Calculated properties

Compound	Space group	Case	Functional	Remark	Result
tetragonal Ti6Ga2N	P4/mmm, no. 123	neutral point defect B_i, 36-site supercell	LDA	-	average DOS within approximately ±0.4 eV of the Fermi level 0.995 states/eV per atom
AgAl	Pm-3m	-	PBEsol	doubtful	average DOS within approximately ±0.4 eV of the Fermi level 0.453 states/eV per atom
rhombohedral Yb3Pt4	R-3, no. 148	-	HSE06	doubtful: the average over energy may be far from the value at the Fermi level itself, and can even change the other way	average DOS within approximately ±0.4 eV of the Fermi level 1.426 states/eV per atom
cubic Ti2Ni	Fd-3m, no. 227	point defect Pt_Ni, on 1 of 8 sublattice sites	HSE06	-	average DOS within approximately ±0.4 eV of the Fermi level 0.465 states/eV per atom
tetragonal La2AsSe	P4/mmm, no. 123	neutral point defect Vac_La (next to 2 As and 4 Se), 32-site supercell	PBEsol	-	average DOS within approximately ±0.4 eV of the Fermi level 0.332 states/eV per atom
tetragonal TiNb2Sn	P42/mmc, no. 131	-	BLYP	doubtful: the average over energy may be far from the value at the Fermi level itself, and can even change the other way	average DOS within approximately ±0.4 eV of the Fermi level 1.263 states/eV per atom
YScSb2	P-3m1	neutral Y vacancy, 36-atom cell	HSE06	-	average DOS within approximately ±0.4 eV of the Fermi level 0.192 states/eV per atom
tetragonal In4GeS3	I4/mmm, no. 139	neutral point defect Vac_In (next to 2 Ge and 4 S), 32-site supercell	HISS	-	average DOS within approximately ±0.4 eV of the Fermi level 0.173 states/eV per atom
orthorhombic LaCuGa3	Fmm2, no. 42	-	LDA	-	average DOS within approximately ±0.4 eV of the Fermi level 0.300 states/eV per atom
MgCu4Sn-type MgPrNi4	-	-	PBEsol+SOC	-	average DOS within approximately ±0.4 eV of the Fermi level 1.709 states/eV per atom; maximum site-projected spin moment 1.579 Bohr magnetons; highest atom-resolved orbital moment m_L in absolute value 1.403 Bohr magnetons
monoclinic Hf2Ni2Si3	P21/m, no. 11	point defect Ge_Si (3-fold site), on 1 of 12 sublattice sites	PBEsol	-	average DOS within approximately ±0.4 eV of the Fermi level 0.418 states/eV per atom
Hf12TiAl3	P4/mmm	neutral Ar interstitial, 32-atom cell	PBEsol	-	average DOS within approximately ±0.4 eV of the Fermi level 0.921 states/eV per atom